compound, functional, remark, thermochemical threshold Eth(0 K) [eV]
gas-phase dissociative electron attachment e⁻ + IrCp(CO)(NH3) → Ir(CO)(NH3) + Cp⁻, B2GP-PLYP-D3(BJ)//ωB97X-D3(BJ), not checked against measurements, 1.30
"dissociative attachment (e + PO → P⁻ + O, gas phase)", r²SCAN-D4//ωB97X-D3(BJ), not checked against measurements, 5.32
the gas-phase dissociative electron attachment e⁻ + ZrCl3(NHMe) → ZrCl3 + NHMe⁻, r²SCAN-D4//ωB97X-D3(BJ), not checked against measurements, 3.63
appearance of F⁺ from gaseous IF5 under electron impact (co-products: IF4 + 2 e⁻), PBE0-D3(BJ)//ωB97X-D3(BJ), not checked against measurements, 21.03
gas-phase dissociative electron attachment e⁻ + Mg(OH)(OEt) → Mg(OEt) + OH⁻, B2GP-PLYP-D3(BJ)//ωB97X-D3(BJ), not checked against measurements, 2.86
gas-phase dissociative ionization e⁻ + SnH3Ph → SnH3⁺ + Ph + 2 e⁻, CCSD(T)//ωB97X-D3(BJ), not checked against measurements, 10.99
the gas-phase dissociative ionization e⁻ + MoH(CO)3 → MoH(CO)2⁺ + CO + 2 e⁻, CCSD(T)//ωB97X-D3(BJ), not checked against measurements; a ground state's spin is unsure, 8.91
electron-impact fragmentation of BiOCl gas into the cation BiO⁺ and the atomic anion Cl⁻, CCSD(T)//ωB97X-D3(BJ), not checked against measurements, 7.34
gas-phase dissociative electron attachment e⁻ + Hf(NEt2) → Hf + NEt2⁻, CCSD(T)//ωB97X-D3(BJ), not checked against measurements; an atom's spin-orbit lowering may be too small, 3.26
reaction Mo(CO)(PH3)(g) + e⁻ → Mo(CO)⁻(g) + PH3(g), r²SCAN-D4//ωB97X-D3(BJ), not checked against measurements; a ground state's spin is unsure; the neutral has a lower form, 0.39
the gas-phase dissociative electron attachment e⁻ + SiMe2(NiPr2) → SiMe(NiPr2) + CH3⁻, PBE0-D3(BJ)//ωB97X-D3(BJ), not checked against measurements, 2.24
"gas-phase electron–SiCl2Br collision process yielding the SiCl2⁺ fragment ion, a neutral Br atom and 2 free electrons", PBE0-D3(BJ)//ωB97X-D3(BJ), not checked against measurements, 11.79
gas-phase dissociative ionization e⁻ + AlCl(OMe) → AlCl⁺ + OCH3 + 2 e⁻, PBE0-D3(BJ)//ωB97X-D3(BJ), not checked against measurements, 11.88
appearance of F⁺ from gaseous MgF(OH) under electron impact (co-products: Mg(OH) + 2 e⁻), B2GP-PLYP-D3(BJ)//ωB97X-D3(BJ), not checked against measurements, 23.35
gas-phase dissociative electron attachment e⁻ + Si(O)MeCl → SiOCl + CH3⁻, CCSD(T)//ωB97X-D3(BJ), not checked against measurements, 3.60
electron-attachment-induced cleavage of vapor-phase SnFI2 into neutral SnI2 and the atomic fluorine anion, B2GP-PLYP-D3(BJ)//ωB97X-D3(BJ), not checked against measurements, -0.29